Computed values

Formula	System	Theory	Remark	Arrhenius activation energy of the surface reaction starting from the adsorbed state at 250 °C [eV]	log10(k/s⁻¹) from the adsorbed state at 250 °C	Common logarithm of the rate coefficient for the reverse process (per second) at 250 °C	Arrhenius activation energy for desorption of the gaseous product at 250 °C [eV]	250 °C desorption rate constant of the gaseous product, as log10(k/s⁻¹)	Decadic logarithm of the reaction probability per incident molecule at 250 °C
amorphous SiO2 with 4.1 OH per nm²	reaction O-H* + Ru(EtCp)2 → O-Ru(EtCp)* + EtCpH (Ru(EtCp)2 = bis(ethylcyclopentadienyl)ruthenium) at a full inhibitor layer of dichlorodimethylsilane (bound by SiMe2Cl2 + H* → SiC2H6Cl* + HCl; 2.8 per nm²), 1.45 nm² cell, gas at 10 Pa	transition-state theory on optB88-vdW//r²SCAN+rVV10	not checked against measurements; one patch of a glass that a learned potential made; the slab has a lower form; with estimated vibrations	2.14	-9.6	9.1	0.83	9.8	-20.9